Computed values

B2 iron monosilicide, biaxially strained by +1% in the (001) plane | LDA | frequency of the lowest Γ-point optical mode (negative values denote imaginary frequencies) 320.0 1/cm
gold difluoride (Cmce, #64) | r2SCAN+D4 | calculated band gap Eg 0.00 eV
Sc3N2 (R-3m) | LDA | density of electronic states g(E) within roughly 0.2 eV on either side of the Fermi level 0.619 states/eV per atom
Ge9Sn5 (R3m, #160) | PBEsol | average volume per atom 27.0 A^3/atom
SrCoF6 (R-3m, #166), uniaxially strained by +0.75% along [1-100] | PET-OMat-S (machine-learned potential) (remark: without LO-TO splitting) | highest optical phonon frequency at Γ 578 1/cm
Ba2GaBiO6 (Fm-3m, #225) | vdW-DF2 | formation energy from the elements -2.19 eV/atom
BaCa2S3 (P-3m1, #164) | HSE06+BSE | n at 589 nm including e–h interaction 2.444
CaIn2Zn3 (P4/mmm) | rMS-RPBEl (remark: doubtful) | density of electronic states g(E) within roughly 0.4 eV on either side of the Fermi level 0.356 states/eV per atom
SrMg2PtCd (I4mm), on the lattice of SrMg2PtIn | vdW-DF3-opt2 | density of electronic states g(E) within roughly 0.2 eV on either side of the Fermi level 0.510 states/eV per atom
CN2OS2 (P212121, #19), under an applied pressure of 4 GPa | r2SCAN+D3(BJ) | length of lattice vector b 9.152 Å | cell length c 10.06 Å | density 2.319 g cm⁻³ | average nearest-neighbor distance 1.405 Å | distance from oxygen to the closest atom in its first coordination shell 1.466 Å | maximum distance from O to its first-shell neighbors 1.466 Å
NiCuAl2 (P4/mmm, #123) | PET-OMat-S (machine-learned potential) | bulk elastic modulus 139 GPa
ScPdAs (F-43m) | PBEsol | frequency of the lowest Γ-point optical mode (negative values denote imaginary frequencies) 182.5 1/cm | birefringence (ne − no) 0.000
ScAl5N6 (P-4m2, #115) | r2SCAN50 | calculated band gap Eg 6.79 eV
InAl2SbAs2 (P3m1) | PBEsol | formation energy from the elements -0.22 eV/atom
In3B2As5 (I-4m2, #119) | PET-MAD-S 1.6 (machine-learned potential) | bulk elastic modulus 77 GPa
ilmenite CdSnO3 (R-3), -1.2% biaxial strain in the (10-10) plane | PET-MAD-S 1.6 (machine-learned potential) | E(ε) − E(0) 2.524 meV/atom | mean in-plane normal stress in the tension-positive convention -2.614 GPa
Au2AsPSe8 (P1, #1) | PET-MAD-S 1.6+D3(BJ) (machine-learned potential) | formation energy from the elements -0.02 eV/atom
Fe3PtNi2 (Cmmm) | MACE-MPA-0 (machine-learned potential) | bulk elastic modulus 180 GPa
ordered WSe0.25Te1.75 (Cm, #8) | rVV10 (remark: doubtful) | hole eff. mass (directional harmonic avg.) 1.347 m_0
AgSb (I41/amd) | r2SCAN | density of electronic states g(E) within roughly 0.2 eV on either side of the Fermi level 0.402 states/eV per atom | Drude plasma energy ħω_p averaged over directions 6.285 eV | unscreened plasma energy in the basal plane 5.366 eV | c-axis Drude plasma frequency 7.804 eV | product of resistivity and electron mean free path, averaged over directions 12.24 10⁻¹⁶ Ω m² | basal-plane ρλ 16.41 10⁻¹⁶ Ω m²
Ga3BP4 (P-4m2, #115) | r2SCAN | average volume per atom 17.9 A^3/atom
ScBiS3 (R3c, #161) | r2SCAN | hole eff. mass (directional harmonic avg.) 0.987 m_0
SrLi2SiTe4 (I-42m, #121) | r2SCAN | average volume per atom 30.3 A^3/atom
ordered K0.25Na0.25Li0.5BeSb0.75P0.25 (Cm, #8) | r2SCAN | isotropic shear modulus μ (Hill approximation) 26.85 GPa | isotropic Young's modulus in the Voigt–Reuss–Hill (VRH) scheme 65.71 GPa | Γ-point frequency of the computational cell's topmost phonon branch 583.3 1/cm | Poisson's ratio νH in the Hill approximation 0.224 | longitudinal acoustic velocity (polycrystalline average) 4.643 km/s | S-wave velocity of the polycrystalline material 2.770 km/s